Simulation summary

crystal, symmetry, functional, calculated lowest direct band-gap energy E_dir [eV]
BiCu2LaO2Se2, "Cmm2, orthorhombic", rSCAN, 1.194